## CeHo<sub>3</sub>S<sub>6</sub> (P2<sub>1</sub>/m)
DFT (r2SCAN) results
Ce 5d PDOS per atom integrated over occupied states: 1.7
Ce 4f PDOS per atom integrated over occupied states: 1.2
occupied Ce 4f band center relative to the valence band maximum: -0.23 eV
Ho 5d PDOS per atom integrated over occupied states: 1.8
S 3p PDOS per atom integrated over occupied states: 4.7
occupied S 3p band center relative to the valence band maximum: -3.02 eV

## SrZn<sub>2</sub>Al<sub>2</sub> (P4/mmm)
DFT (r2SCAN) results
remark: metallic, and in good metals electrons carry most of the heat
electron thermal conductivity k<sub>e</sub> at 300 K (WF law): 64 W/(m·K)
Pugh's ratio B/G: 1.22
compressional wave velocity: 5.43 km s⁻¹
transverse wave speed c<sub>T</sub>: 3.40 km s⁻¹
mean sound velocity v<sub>m</sub>: 3.75 km s⁻¹
θ<sub>D</sub>: 408 K
lower limit of lattice thermal conductivity: 0.91 W/(m·K)

## PdPt<sub>7</sub>Cu<sub>4</sub> (P-3m1)
DFT (r2SCAN) results
m(Pd): 0.33 μB

## Sc<sub>3</sub>TiFe<sub>8</sub> (R3m)
DFT (r2SCAN) results
m(Ti): -1.48 μB

## FeNb<sub>3</sub>S<sub>6</sub> (P6<sub>3</sub>22)
DFT (r2SCAN) results
ρλ along the worst axis: 144 ×10⁻¹⁶ Ω m²

## VC<sub>10</sub>N<sub>2</sub>H<sub>8</sub>F<sub>3</sub> (I222)
r2SCAN+rVV10 results
B<sub>0</sub>: 40 GPa

## Ca<sub>6</sub>S<sub>5</sub> (C2/m)
hybrid DFT (HSE06) results
calculated electronic band gap: 0.90 eV

## Cd2OS (Pnma)
DFT (r2SCAN) results
calculated electronic band gap: 0.54 eV

## SrAg(CO<sub>3</sub>)<sub>2</sub> (C2/c)
DFT (r2SCAN) results
heat of formation: -1.62 eV atom⁻¹

## BaUI<sub>6</sub> (Cc)
r2SCAN+rVV10 shifted to the HSE06 gap results
calculated absorption threshold measured from the band-gap energy: 0.09 eV
direct-transition absorption onset at α = 10 × 10⁴ cm⁻¹: 4.01 eV
direct contribution to the absorption coefficient at 589 nm: 0.00 per μm
ideal PCE at 0.5 μm absorber thickness (direct transitions only): 7.4 %

## CrRhTiO<sub>6</sub> (P4<sub>2</sub>nm)
r2SCAN+U results
Cr 3d PDOS per atom integrated over occupied states: 4.0
DOS-weighted average of E − E<sub>F</sub> over occupied Cr 3d states: -3.07 eV
Rh 4d PDOS per atom integrated over occupied states: 6.9
DOS-weighted average of E − E<sub>F</sub> over occupied Rh 4d states: -3.48 eV
Ti 3d PDOS per atom integrated over occupied states: 1.8
DOS-weighted average of E − E<sub>F</sub> over occupied Ti 3d states: -4.15 eV

## ordered W<sub>0.25</sub>Mo<sub>0.75</sub>Te<sub>0.5</sub>S<sub>1.5</sub> (P-6m2)
r2SCAN+rVV10 results
C11: 204 GPa
C12: 61.7 GPa
C13: 11.0 GPa
C33: 49.6 GPa
C44: 15.3 GPa

## Pb<sub>2</sub>AcAgS<sub>4</sub> (Cmcm)
r2SCAN+rVV10 results
calculated electronic band gap: 1.63 eV

## Na<sub>2</sub>SrV<sub>2</sub>O<sub>7</sub> (R32)
DFT (r2SCAN) results
energy above the convex hull: 71 meV/atom
cohesive energy E<sub>c</sub>: 5.39 eV atom⁻¹
volumetric mass density: 2.61 g/cm^3

## KCdPO<sub>4</sub> (Cmcm)
DFT (r2SCAN) results
minimum P–O interatomic distance: 1.53 Å
minimum Cd–O interatomic distance: 2.19 Å
minimum K–O interatomic distance: 2.59 Å

## LaB<sub>12</sub>H<sub>12</sub> (P31c)
DFT (r2SCAN) results
depth of the other spin channel's band edge below the valence band maximum: 5.53 eV
opposite-spin CBM relative to the overall CBM: 0.21 eV

## ZrAsH (P-6m2)
DFT (r2SCAN) results
real part of the relative permittivity at 633 nm: 24
imaginary part of the dielectric function at 633 nm: 13

## Th<sub>3</sub>Ge<sub>2</sub> (P4/mbm)
DFT (r2SCAN) results
d<sub>NN</sub>(Ge–Ge): 2.74 Å
minimum Th–Ge interatomic distance: 3.09 Å

## C<sub>12</sub>H<sub>10</sub>N<sub>2</sub>NiO<sub>4</sub> (C2/c)
r2SCAN+rVV10 results
minimum H–C interatomic distance: 1.08 Å
minimum C–O interatomic distance: 1.25 Å
minimum N–C interatomic distance: 1.34 Å
minimum Ni–O interatomic distance: 2.04 Å

## ordered CsHg<sub>0.5</sub>Cd<sub>0.5</sub>F<sub>3</sub> (Fm-3m)
hybrid DFT (HSE06) results
calculated electronic band gap: 3.71 eV

## Pt<sub>4</sub>AuZn (P4/mmm)
DFT (r2SCAN) results
perceptual lightness L*: 85
CIELAB a*: -1
b* value: 6
CIELAB chroma: 6

## Ca<sub>2</sub>ZnP (Amm2)
DFT (r2SCAN) results
N(E<sub>F</sub>): 0.23 per eV per atom

## La<sub>2</sub>Au<sub>6</sub>Sn (P-3m1)
DFT (r2SCAN) results
plasma frequency ω<sub>p</sub>: 3.81 eV
root-mean-square Fermi velocity: 5.57 ×10⁵ m/s
ρ<sub>0</sub> × λ: 21.2 ×10⁻¹⁶ Ω m²
minimum unscreened plasma frequency: 3.01 eV
largest principal plasma frequency: 4.16 eV
ρλ product along the best axis: 18.7 ×10⁻¹⁶ Ω m²

## Sn<sub>2</sub>SiS<sub>4</sub> (P2<sub>1</sub>/c)
r2SCAN+rVV10 results
shear modulus G: 13.4 GPa
Young modulus: 33.3 GPa
negative ratio of transverse to axial strain: 0.24
volumetric mass density: 3.83 g/cm^3
bulk modulus of elasticity: 21.1 GPa
universal elastic anisotropy index: 0.34
measured: density = 3.869 g/cm³ (monoclinic, X-ray density)

## Ta<sub>3</sub>Te<sub>4</sub>S<sub>2</sub> (P3m1)
r2SCAN+rVV10 results
average net Bader charge per Ta atom: 1.46 e
average net Bader charge per Te atom: -0.60 e
average net Bader charge per S atom: -1.00 e

## KCuHgBr<sub>4</sub> (P2<sub>1</sub>/m)
r2SCAN+rVV10 results
minimum Cu–Br interatomic distance: 2.40 Å
minimum Hg–Br interatomic distance: 2.55 Å
minimum K–Br interatomic distance: 3.30 Å

## Cs2HgCl (Cmcm)
r2SCAN+rVV10 results
average net Bader charge per Cs atom: 0.74 e
average net Bader charge per Hg atom: -0.60 e
average net Bader charge per Cl atom: -0.87 e

## In<sub>6</sub>Ga (C2/m)
DFT (r2SCAN) results
unscreened free-electron (Drude) plasma energy: 8.98 eV
lowest bare plasma energy over all polarisations: 8.53 eV
ħω of the lowest plasmon: 11.38 eV
plasmonic figure of merit −ε′/ε″ at 633 nm: 1.7
absorptance averaged over the solar spectrum in the opaque limit: 12 %
visible transmittance T<sub>vis</sub> at a film thickness of 10 nm: 14 %

## Fr2LiScF6 (Fm-3m)
DFT (r2SCAN) results
mean atomic volume: 17.1 Å³/atom

## BiCd<sub>2</sub>InO<sub>6</sub> (R3)
r2SCAN shifted to the HSE06 gap results
real part of the refractive index at 589 nm with the electric field perpendicular to c: 2.40
refractive index n in the crystallographic c direction at λ = 589 nm: 2.41

## CeCdPa<sub>2</sub>O<sub>8</sub> (I-4m2)
DFT (r2SCAN) results
energy above the convex hull: 0.0 meV/atom
cohesive energy E<sub>c</sub>: 6.81 eV atom⁻¹
volumetric mass density: 8.93 g/cm^3
E<sub>form</sub> (SOC): -3.447 eV atom⁻¹

## Sr2BiAlS5 (Cmc21)
DFT (r2SCAN) results
splitting of the top two valence bands: 0.06 eV